Calculated properties

InGaZnO4 (amorphous, low density, 4.75 g/cm³), O atom (bonded to 2 Ga and 1 Zn; 3.61 Å from the defect) at an O vacancy holding one H (charge +1; as H on metal; the missing O was bonded to 2 In and 1 Ga; nearest metals Ga at 1.9 Å, In at 2.4 Å, In at 2.9 Å, Zn at 3.3 Å and Zn at 4.0 Å)
functional: LAK on r²SCAN geometries
remark: such values missed their lab check; a learned potential made the glass
¹⁷O quadrupolar coupling constant C_Q: 5.08 MHz